Simulation summary

Task: estimate the PBEsol result for SrMgAg₅ intermetallic [I-4m2].
Answer: elastic constant C33 129.0 GPa, elastic constant C44 21.93 GPa, Poisson's ratio (Hill average) 0.340, longitudinal speed of sound in a polycrystal 3.698 km/s, transverse speed of sound in a polycrystal 1.820 km/s and elastic Debye temperature 224.2 K

Q: What does PBEsol give for MgTi₂Pt₃ intermetallic [P4/mmm]?
A: The elastic constant C33 is 265.4 GPa, the elastic constant C44 is 104.9 GPa, the Poisson's ratio (Hill average) is 0.300, the longitudinal speed of sound in a polycrystal is 4.729 km/s, the transverse speed of sound in a polycrystal is 2.528 km/s and the elastic Debye temperature is 339.9 K.

Q: What does PBEsol give for Ga2Al2N3P [P3m1]?
A: The elastic constant C33 is 286.7 GPa, the elastic constant C44 is 65.06 GPa, the Poisson's ratio (Hill average) is 0.280, the Vickers hardness (empirical estimate) is 11.56 GPa, the longitudinal speed of sound in a polycrystal is 7.622 km/s and the transverse speed of sound in a polycrystal is 4.213 km/s.

Task: estimate the PBEsol result for BaRhAl₆ intermetallic [P4/mmm].
Answer: elastic constant C33 141.2 GPa, elastic constant C44 46.40 GPa, Poisson's ratio (Hill average) 0.249, longitudinal speed of sound in a polycrystal 5.799 km/s, transverse speed of sound in a polycrystal 3.351 km/s and elastic Debye temperature 407.6 K

Q: What does PBEsol give for NaBi2TaO6 [R3]?
A: The elastic constant C33 is 82.46 GPa, the elastic constant C44 is 33.05 GPa, the Poisson's ratio (Hill average) is 0.322, the longitudinal speed of sound in a polycrystal is 3.642 km/s, the transverse speed of sound in a polycrystal is 1.867 km/s and the elastic Debye temperature is 256.8 K.

Q: What does PBEsol give for manganese nitride (Mn₆N) [P-31m]?
A: The elastic constant C33 is 511.8 GPa, the elastic constant C44 is 168.1 GPa, the Poisson's ratio (Hill average) is 0.279, the longitudinal speed of sound in a polycrystal is 7.940 km/s, the transverse speed of sound in a polycrystal is 4.396 km/s and the elastic Debye temperature is 683.4 K.

Task: estimate the r2SCAN result for BaAg2Se2 [I4/mmm].
Answer: elastic constant C33 87.24 GPa, elastic constant C44 15.68 GPa, Poisson's ratio (Hill average) 0.327, longitudinal speed of sound in a polycrystal 3.444 km/s, transverse speed of sound in a polycrystal 1.746 km/s and elastic Debye temperature 199.1 K

Task: estimate the PBEsol result for rubidium magnesium indium chloride (RbMgInCl₆) [P312].
Answer: elastic constant C33 17.77 GPa, elastic constant C44 6.92 GPa, Poisson's ratio (Hill average) 0.309, longitudinal speed of sound in a polycrystal 3.190 km/s, transverse speed of sound in a polycrystal 1.676 km/s and elastic Debye temperature 180.0 K

Task: estimate the HSE06 result for ruthenium zinc silicide (Ru₆ZnSi) [P4/mmm].
Answer: elastic constant C33 419.1 GPa, elastic constant C44 135.9 GPa, Poisson's ratio (Hill average) 0.337, longitudinal speed of sound in a polycrystal 6.275 km/s, transverse speed of sound in a polycrystal 3.113 km/s and elastic Debye temperature 440.9 K

Q: What does PBEsol give for Al₄AsTe₃ [I4/mmm]?
A: The elastic constant C33 is 114.0 GPa, the elastic constant C44 is 23.92 GPa, the Poisson's ratio (Hill average) is 0.292, the longitudinal speed of sound in a polycrystal is 4.583 km/s, the transverse speed of sound in a polycrystal is 2.486 km/s and the elastic Debye temperature is 291.9 K.

Task: estimate the HISS result for magnesium scandium germanide (MgScGe₂) [P4/mmm].
Answer: elastic constant C33 170.1 GPa, elastic constant C44 16.65 GPa, Poisson's ratio (Hill average) 0.358, longitudinal speed of sound in a polycrystal 4.749 km/s, transverse speed of sound in a polycrystal 2.233 km/s and elastic Debye temperature 283.6 K

Q: What does PBEsol give for FrKCl2 [R-3m]?
A: The elastic constant C33 is 23.91 GPa, the elastic constant C44 is 12.13 GPa, the Poisson's ratio (Hill average) is 0.290, the longitudinal speed of sound in a polycrystal is 2.608 km/s, the transverse speed of sound in a polycrystal is 1.417 km/s and the elastic Debye temperature is 141.9 K.